Computed values

Fe2Co2Al3Si [P4mm, #99] was studied in PET-OMat-S (machine-learned potential), where its relative energy vs. the P4/mmm ordering with 8% heteroatomic pairs equals -16.34 meV atom⁻¹.